monoclinic HfO2 (space group P21/c), In on Hf's site next to interstitial H, in its lowest form at each charge
functional: DD-r2SCAN
remark: not checked against measurements
relaxation volume (charge +1, Fermi level at the valence band top): 4.1 Å³
relaxation volume (charge +1, Fermi level at the conduction band bottom): 5.3 Å³

4H-SiC (space group P63mc, #186), Ga_Si-B_C complex, in its lowest form at each charge
functional: HSE06
remark: the pair may not be bound; not checked against measurements
relaxation volume (charge -2, Fermi level at the valence band top): 9.8 Å³
relaxation volume (charge -2, Fermi level at the conduction band bottom): 9.0 Å³
slope of the formation energy with tensile biaxial strain in the (001) plane (charge -2, Fermi level at the valence band top): -190 meV/%
slope of the formation energy with tensile strain under uniaxial stress along [100] (charge -2, Fermi level at the valence band top, minimum over orientations): -80 meV/%
slope of the formation energy with tensile strain under uniaxial stress along [100] (charge -2, Fermi level at the valence band top, maximum over orientations): -73 meV/%

wurtzite GaN (space group P63mc, #186), Si_Ga-Cd_Ga complex, in its lowest form at each charge
functional: HSE06
remark: not checked against measurements
relaxation volume (charge +1, Fermi level at the valence band top): 3.3 Å³
relaxation volume (charge +1, Fermi level at the conduction band bottom): 9.4 Å³
slope of the formation energy with tensile biaxial strain in the (001) plane (charge +1, Fermi level at the valence band top): -73 meV/%
slope of the formation energy with tensile strain under uniaxial stress along [100] (charge +1, Fermi level at the valence band top, minimum over orientations): -65 meV/%
slope of the formation energy with tensile strain under uniaxial stress along [100] (charge +1, Fermi level at the valence band top, maximum over orientations): 3 meV/%

wurtzite AlN (space group P63mc), Hf on Al's site next to interstitial H, in its lowest form at each charge
functional: HSE06
remark: not checked against measurements
relaxation volume (charge -1, Fermi level at the valence band top): 13.2 Å³
relaxation volume (charge -1, Fermi level at the conduction band bottom): 6.2 Å³
slope of the formation energy with tensile biaxial strain in the (001) plane (charge -1, Fermi level at the valence band top): -319 meV/%
slope of the formation energy with tensile strain under uniaxial stress along [100] (charge -1, Fermi level at the valence band top, minimum over orientations): -121 meV/%
slope of the formation energy with tensile strain under uniaxial stress along [100] (charge -1, Fermi level at the valence band top, maximum over orientations): -107 meV/%

zinc-blende GaAs (space group F-43m), interstitial Rh, in its lowest form at each charge
functional: r2SCAN
relaxation volume (charge +1, Fermi level at the valence band top): 10.6 Å³
relaxation volume (charge +1, Fermi level at the conduction band bottom): 28.3 Å³
slope of the formation energy with tensile biaxial strain in the (001) plane (charge +1, Fermi level at the valence band top): -55 meV/%
slope of the formation energy with tensile strain under uniaxial stress along [110] (charge +1, Fermi level at the valence band top): -27 meV/%

beta-Si3N4, Ti_Si-B_Si complex, in its lowest form at each charge
functional: r2SCAN
remark: the pair may not be bound; not checked against measurements
relaxation volume (charge -2, Fermi level at the valence band top): 2.8 Å³
relaxation volume (charge -2, Fermi level at the conduction band bottom): -1.8 Å³

α-Al2O3 (space group R-3c, #167), Zr_Al-Si_Al complex, in its lowest form at each charge
functional: HSE06
remark: the pair may not be bound; not checked against measurements
relaxation volume (charge +2, Fermi level at the valence band top): 8.3 Å³
relaxation volume (charge +2, Fermi level at the conduction band bottom): 24.8 Å³
slope of the formation energy with tensile biaxial strain in the (001) plane (charge +2, Fermi level at the valence band top): -82 meV/%
slope of the formation energy with tensile strain under uniaxial stress along [100] (charge +2, Fermi level at the valence band top, minimum over orientations): -30 meV/%
slope of the formation energy with tensile strain under uniaxial stress along [100] (charge +2, Fermi level at the valence band top, maximum over orientations): -27 meV/%

HfZrO4 (space group Pc), C on O's site next to Mg on Hf's site, an ordered alloy, in its lowest form at each charge
functional: DD-r2SCAN
remark: not checked against measurements
relaxation volume (charge -1, Fermi level at the valence band top): 5.7 Å³
relaxation volume (charge -1, Fermi level at the conduction band bottom): 3.6 Å³

quartz (SiO2) (space group P3221, #154), Zr_Si-B_Si complex, in its lowest form at each charge
functional: DD-r2SCAN
remark: not checked against measurements
relaxation volume (charge 0): 4.1 Å³

hexagonal La2O3, H_i-Hf_La complex, in its lowest form at each charge
functional: DD-r2SCAN
remark: not checked against measurements
relaxation volume (charge +2, Fermi level at the valence band top): 2.5 Å³
relaxation volume (charge +2, Fermi level at the conduction band bottom): 3.5 Å³
slope of the formation energy with tensile biaxial strain in the (001) plane (charge +2, Fermi level at the valence band top): 103 meV/%
slope of the formation energy with tensile strain under uniaxial stress along [100] (charge +2, Fermi level at the valence band top, minimum over orientations): -23 meV/%
slope of the formation energy with tensile strain under uniaxial stress along [100] (charge +2, Fermi level at the valence band top, maximum over orientations): 41 meV/%

periclase (MgO), N_O-Ga_Mg complex, in its lowest form at each charge
functional: r2SCAN
remark: not checked against measurements
relaxation volume (charge +1, Fermi level at the valence band top): 2.3 Å³
relaxation volume (charge +1, Fermi level at the conduction band bottom): 12.1 Å³

HfSiO4 (space group I41/amd), F on O's site next to P on Si's site, in its lowest form at each charge
functional: DD-r2SCAN
remark: not checked against measurements
relaxation volume (charge 0): 2.0 Å³
slope of the formation energy with tensile biaxial strain in the (001) plane (charge 0): 12 meV/%
slope of the formation energy with tensile strain under uniaxial stress along [100] (charge 0, minimum over orientations): -8 meV/%
slope of the formation energy with tensile strain under uniaxial stress along [100] (charge 0, maximum over orientations): 20 meV/%